Simulation summary

LAK on r²SCAN geometries run on amorphous In-Ga-O with In:Ga = 2:1, In atom (bonded to 4 O; 3.56 Å from the defect) at an O vacancy with one H 2.6 Å away (charge -1; as H on metal; the missing O was bonded to 3 In and 1 Ga; the metals nearest to the vacant site are In at 1.7 Å, Ga at 2.2 Å, In at 2.2 Å, Ga at 2.5 Å and Ga at 3.5 Å) (remark: such values missed their lab check, which had only other elements; a learned potential made the glass; metals trap two of the electrons, and in HSE06 such forms are almost never as stable as charge +1) finished: quadrupole coupling constant C_Q of ¹¹⁵In = 92 MHz
r²SCAN run on amorphous In-Ga-Zn oxide (In:Ga:Zn = 3:2:1), In atom (bonded to 5 O; 3.81 Å from the defect) at interstitial H (charge -1; as H on metal; nearest metals Zn at 1.7 Å, In at 1.8 Å, In at 2.6 Å, In at 3.3 Å and Ga at 3.7 Å) (remark: such values missed their lab check, which had only other elements; a learned potential made the glass; usually not the lowest form at this charge) finished: quadrupole coupling constant C_Q of ¹¹⁵In = 201 MHz, asymmetry ηQ of the quadrupole coupling tensor = 0.54
r²SCAN with semicore states run on amorphous In-Zn-O with In:Zn = 5:1, In atom (bonded to 6 O at 2.05 to 2.39 Å), defect-free, quenched sample 6 (remark: such values missed their lab check, which had only other elements; a learned potential made the glass) finished: quadrupole coupling constant C_Q of ¹¹⁵In = -175 MHz
HSE06 on r²SCAN geometries run on amorphous In-Zn-O with In:Zn = 2:1, In atom (neighbours O at 2.12, 2.13, 2.13 and 2.16 Å; H at 1.78 Å; nearest metal Zn at 3.03 Å; 1.78 Å from the defect) at an O vacancy holding one H (charge -1; as H on metal; the missing O was bonded to 3 In; nearest metals In at 1.9 Å, In at 2.0 Å, In at 2.7 Å, Zn at 3.0 Å and Zn at 3.1 Å) (remark: such values missed their lab check, which had only other elements; a learned potential made the glass; it may ionize in a larger cell; metals trap two of the electrons, and in HSE06 such forms are almost never as stable as charge +1) finished: quadrupole coupling constant C_Q of ¹¹⁵In = -163 MHz, asymmetry ηQ of the quadrupole coupling tensor = 0.67
HSE06 on r²SCAN geometries run on amorphous In-Ga oxide (In:Ga = 3:1), In atom (bonded to 5 O; 3.64 Å from the defect) at interstitial H (charge +1; as a hydroxyl; nearest metals Ga at 2.2 Å, In at 2.6 Å, In at 2.6 Å, In at 2.7 Å and In at 2.7 Å) (remark: such values missed their lab check, which had only other elements; a learned potential made the glass) finished: quadrupole coupling constant C_Q of ¹¹⁵In = 142 MHz